Computed values

r2SCAN+rVV10//rev-vdW-DF2 predicts that the reaction CH3OH* → CH3* + OH* on Mo(110) precovered with 7.1 F per nm² (1.12 nm² cell) (remark: the same calculation in rev-vdW-DF2 missed its lab check on clean surfaces' barriers; the barrier may be too high, as the path starts above the reactants' lowest state; the layer rearranges into a higher form than its reference, and a lower one may exist) has a forward activation barrier from the adsorbed reactant of 1.34 eV, an E<sub>TS</sub> − E(gas-phase reactant) of 0.23 eV and a change in transition-state energy from the clean surface, with both energies relative to the gas of 0.04 eV. r2SCAN+rVV10//rev-vdW-DF2 predicts that the dissociation of adsorbed RhO(CH<sub>2</sub>CHCHCH<sub>2</sub>) into adsorbed Rh(CH<sub>2</sub>CHCHCH<sub>2</sub>) and O on Rh(211) (remark: the same calculation in rev-vdW-DF2 missed its lab check; the slab's lower magnetic state isn't used) has a forward activation barrier from the adsorbed reactant of 0.37 eV. optB88-vdW//rev-vdW-DF2 predicts that cyclo[C(CH<sub>2</sub>)CCHCHCH]* + * → cyclo[C(CH)CCHCHCH]* + H* over Pt(111) (remark: the same calculation in rev-vdW-DF2 missed its lab check) has a forward activation barrier from the adsorbed reactant of 0.98 eV. rev-vdW-DF2 predicts that surface decomposition of SiCl<sub>2</sub>F<sub>2</sub>* to SiCl<sub>2</sub>F* + F* on the Si termination of NiSi<sub>2</sub>(111) (remark: this method missed its lab check; DFT didn't follow the whole path) has a forward activation barrier from the adsorbed reactant of 0.92 eV and an E<sub>TS</sub> − E(gas-phase reactant) of 0.60 eV. RPBE//rev-vdW-DF2 gives the reaction N2* → 2 N* on Si-terminated HfSi(210) (axes b < c < a) a forward activation barrier from the adsorbed reactant of 1.26 eV and an E<sub>TS</sub> − E(gas-phase reactant) of 0.91 eV. RPBE//rev-vdW-DF2 predicts that breakdown of CH<sub>2</sub>C already adsorbed on Al/Sc-terminated Al<sub>3</sub>Sc(111) into CH<sub>2</sub>* and adsorbed C has a forward activation barrier from the adsorbed reactant of 1.95 eV. rev-vdW-DF2 gives the surface reaction CoH(PF<sub>2</sub>)(PF<sub>3</sub>)_ads → CoH(PF<sub>3</sub>)_ads + PF<sub>2</sub>_ads at the Al/Co-terminated (110) surface of CoAl (remark: this method missed its lab check) a forward activation barrier from the adsorbed reactant of 0.81 eV. r2SCAN+rVV10//rev-vdW-DF2 predicts that the reaction Ni(tmeda)* → Ni* + tmeda* on Ni(111) (tmeda: tetramethylethylenediamine) (remark: the same calculation in rev-vdW-DF2 missed its lab check; DFT didn't follow the whole path) has a forward activation barrier from the adsorbed reactant of 1.61 eV. r2SCAN+rVV10//rev-vdW-DF2 predicts that the reaction CNH* → CN* + H* on Si-terminated C54-TiSi2(111) (remark: the same calculation in rev-vdW-DF2 missed its lab check; the surface itself rearranges) has a forward activation barrier from the adsorbed reactant of 1.07 eV. RPBE//rev-vdW-DF2 predicts that the reaction TaI2* → TaI* + I* on Si-terminated TaSi2(10-12) (remark: the surface itself rearranges; the top lies below the separated reactants or products) has a forward activation barrier from the adsorbed reactant of -0.22 eV. rev-vdW-DF2 gives bond scission in adsorbed SiI<sub>2</sub>OC(CH<sub>3</sub>)(CHC(CH<sub>3</sub>)(O)) yielding the adsorbates SiIOC(CH<sub>3</sub>)(CHC(CH<sub>3</sub>)(O)) and I on the Si-terminated (011) facet of PtSi (cell edges b < a < c) (remark: this method missed its lab check) a forward activation barrier from the adsorbed reactant of 0.17 eV. r2SCAN+rVV10//rev-vdW-DF2 predicts that the reaction Co(Me-amd)2* → Co(CH3NC(CH3)NCH2)(Me-amd)* + H* on Co(0001) (Me-amd: N,N'-dimethylacetamidinate) (remark: the same calculation in rev-vdW-DF2 missed its lab check; its magnetic state may differ from rev-vdW-DF2's; may be bound too weakly, as this method favours another spin) has a forward activation barrier from the adsorbed reactant of 0.83 eV and an E<sub>TS</sub> − E(gas-phase reactant) of -2.72 eV. r2SCAN+rVV10//rev-vdW-DF2 predicts that the reaction CH3Cl* → CH3* + Cl* on Si-terminated MnP-type RhSi(011) (axes b < a < c) (remark: the same calculation in rev-vdW-DF2 missed its lab check) has a forward activation barrier from the adsorbed reactant of 0.71 eV and an E<sub>TS</sub> − E(gas-phase reactant) of 0.21 eV. optB88-vdW//rev-vdW-DF2 gives the fragmentation Ta(NH<sub>2</sub>)(HI)I<sub>3</sub>(a) → Ta(NH<sub>2</sub>)I<sub>3</sub>(a) + HI(a) on (10-11)-oriented ε-TaN with nitrogen termination (remark: the same calculation in rev-vdW-DF2 missed its lab check; further bonds break past the saddle) a forward activation barrier from the adsorbed reactant of 0.20 eV. r2SCAN+rVV10//rev-vdW-DF2 gives the dissociation of Al(CH<sub>3</sub>CH(CH<sub>2</sub>)CH<sub>3</sub>)F<sub>2</sub>* into Al(CH<sub>3</sub>CH(CH<sub>2</sub>)CH<sub>3</sub>)F* and F* on Al-terminated RuAl(100) (remark: the same calculation in rev-vdW-DF2 missed its lab check) a forward activation barrier from the adsorbed reactant of 1.27 eV and an E<sub>TS</sub> − E(gas-phase reactant) of -1.60 eV. optB88-vdW//rev-vdW-DF2 gives the reaction AlH(Cp)* → Al(Cp)* + H* on Al-terminated Al3Ta(110) (remark: the same calculation in rev-vdW-DF2 missed its lab check; the saddle is mainly another motion than the bond's breaking; the top lies below the separated reactants or products) a forward activation barrier from the adsorbed reactant of 0.48 eV. optB88-vdW//rev-vdW-DF2 gives the reaction SiI3N(C(CH3)(NCH3))(CH3)* → SiI2N(C(CH3)(NCH3))(CH3)* + I* on Si-terminated IrSi(011) (axes b < a < c) (remark: the same calculation in rev-vdW-DF2 missed its lab check; a lower, chelated state may have been missed) a forward activation barrier from the adsorbed reactant of 0.06 eV. RPBE//rev-vdW-DF2 gives the reaction Ir(MeCp)(chd)* → Ir(cyclo[CH2CHCHCHCHCH])(MeCp)* + H* on Ir(111) precovered with 7.4 O per nm² (1.61 nm² cell, chd: 1,3-cyclohexadiene) (remark: an adsorbed state may be short-lived; the reactant is unbound in this method, so this means little) a forward activation barrier from the adsorbed reactant of 0.10 eV. RPBE//rev-vdW-DF2 predicts that the reaction Ni(CO)4* → Ni(CO)3* + CO* on Al/Ni-terminated NiAl(110) precovered with 4.3 C2H5 per nm² (in-plane cell area 0.94 nm²) (remark: the layer rearranges into a higher form than its reference, and a lower one may exist; the reactant is unbound in this method, so this means little) has a forward activation barrier from the adsorbed reactant of 2.32 eV. r2SCAN+rVV10//rev-vdW-DF2 predicts that the reaction CHC(CF3)O* → CHC(CF2)O* + F* on Cu(111) (remark: the same calculation in rev-vdW-DF2 missed its lab check) has a forward activation barrier from the adsorbed reactant of 0.90 eV. r2SCAN+rVV10//rev-vdW-DF2 predicts that the reaction Al(Me-amd)* → Al* + Me-amd* on Al-terminated θ-CuAl2(001) precovered with 10.9 Al per nm² (1.46 nm² cell, Me-amd: N,N'-dimethylacetamidinate) (remark: the same calculation in rev-vdW-DF2 missed its lab check on clean surfaces' barriers; the surface itself rearranges; the saddle has no imaginary mode on a rigid slab) has a forward activation barrier from the adsorbed reactant of 0.63 eV. rev-vdW-DF2 predicts that the reaction Si2H6* → SiH3SiH2* + H* on Ru(0001) precovered with 1.9 acac per nm² (1.59 nm² cell, acac: acetylacetonate) (remark: this method missed its lab check on clean surfaces' barriers; an adsorbate has partly split; it may split as it lands) has a forward activation barrier from the adsorbed reactant of 0.01 eV. r2SCAN+rVV10//rev-vdW-DF2 gives the reaction cyclo[CH(SiI<sub>2</sub>)CHCHCHCH]* → (Cp)* + SiI<sub>2</sub>* on Si-terminated NbSi<sub>2</sub>(10-12) (remark: the same calculation in rev-vdW-DF2 missed its lab check; a bond is so stretched that an adsorbate may be little more than its pieces; further bonds break past the saddle) a forward activation barrier from the adsorbed reactant of 1.27 eV. optB88-vdW//rev-vdW-DF2 gives the fragmentation of surface-bound Mo(NH)F<sub>4</sub> into surface-bound MoF<sub>4</sub> and NH on the (001) face of beta-Mo<sub>2</sub>N terminated by molybdenum and nitrogen (remark: the same calculation in rev-vdW-DF2 missed its lab check) a forward activation barrier from the adsorbed reactant of 1.49 eV. RPBE//rev-vdW-DF2 gives the reaction Ti(CH3)2Cp2* → Ti(CH3)2(Cp)* + (Cp)* on Al-terminated Al3Ti(110) (remark: it probably has a faster way to split; only an estimate, as no saddle converged; the reactant is unbound in this method, so this means little) a forward activation barrier from the adsorbed reactant of 2.03 eV. rev-vdW-DF2 predicts that the reaction Ti(NH2)CpCl2* → TiCpCl2* + NH2* on N/Ti-terminated TiN(100) (remark: this method missed its lab check) has a forward activation barrier from the adsorbed reactant of 0.78 eV. optB88-vdW//rev-vdW-DF2 predicts that the reaction Al(CH3)2Br* → Al(CH3)Br* + CH3* on Al-terminated γ-TiAl(110) (remark: the same calculation in rev-vdW-DF2 missed its lab check; the saddle has no imaginary mode on a rigid slab) has a forward activation barrier from the adsorbed reactant of 0.00 eV and an E<sub>TS</sub> − E(gas-phase reactant) of -1.33 eV. r2SCAN+rVV10//rev-vdW-DF2 gives the elementary step SiFI* → SiI* + F* at the Ni/Si-terminated (111) surface of NiSi (remark: the same calculation in rev-vdW-DF2 missed its lab check; the surface itself rearranges; an adsorbate has partly split) a forward activation barrier from the adsorbed reactant of 1.13 eV. optB88-vdW//rev-vdW-DF2 predicts that the dissociation of adsorbed CH<sub>3</sub>CH<sub>2</sub>CH<sub>2</sub> into adsorbed CH<sub>3</sub>CHCH<sub>2</sub> and H on W(110) (remark: the same calculation in rev-vdW-DF2 missed its lab check) has a forward activation barrier from the adsorbed reactant of 0.29 eV. optB88-vdW//rev-vdW-DF2 gives the surface reaction IrH(PF<sub>3</sub>)<sub>4</sub>_ads → IrH(PF<sub>3</sub>)<sub>3</sub>_ads + PF<sub>3</sub>_ads at the Al/Ir-terminated (110) surface of IrAl (remark: the same calculation in rev-vdW-DF2 missed its lab check; a lower path, on which other bonds change too, may exist) a forward activation barrier from the adsorbed reactant of 0.87 eV and an E<sub>TS</sub> − E(gas-phase reactant) of 0.10 eV.